{"compound": "cubic Mg₃CdTe₄", "space_group": "P4̄3m", "system": "Sr_Mg, chemically ordered alloy", "method": "DD-RSH-CAM", "remark": "this charge state isn't settled", "nearest-neighbour distance d_NN of Sr (neighbour: Te), charge 0 [Å]": 3.14, "displacement of Sr from the lattice site in charge state 0 [Å]": 0.03}